According to PBEsol, a free-standing (0001) nanofilm (thickness 1.78 nm) of hexagonal cobalt (Co) in P6$_3$/mmc (9-layer slab) has a relaxed interlayer spacing (layers 1 and 2 from the top) of 1.924 Å, a relaxed interlayer spacing (layers 2 and 3 from the top) of 2.015 Å and a relaxed interlayer spacing (layers 3 and 4 from the top) of 1.968 Å.
According to r2SCAN+rVV10//rev-vdW-DF2, loss of a C atom from CCC* to the Mo(321) surface, leaving C2* + C* (remark: the same calculation in rev-vdW-DF2 missed its lab check) has an activation barrier from the adsorbed reactant of 0.46 eV.
At the r²SCAN level, a Ga atom (bonded to 4 O at 1.81 to 1.86 Å) in low-density amorphous InGaZnO$_4$ (4.75 g/cm³) (quenched structure 4, no defects) (remark: such values missed their lab check; a learned potential made the glass) shows a quadrupole coupling C_Q of ⁷¹Ga of 17.8 MHz and a field-gradient asymmetry η of 0.22.
At the PBEsol on HSE06 geometries level, Ga on Zn's site next to a vacancy of Zn in wurtzite ZnO in P63mc (charge +1, spin 1, about Cs symmetry, nucleus: O with 3 Zn at 2.00 to 2.01 Å, with the most spin, mean of 2 alike) shows an isotropic ¹⁷O hyperfine coupling a of -8.81 MHz, an axial ¹⁷O hyperfine coupling b (A∥ = a + 2b) of -28.6 MHz, a quadrupole coupling eQVzz/h of ¹⁷O of -3.02 MHz and a net spin on the atom (in its Voronoi cell) of 0.427 electrons.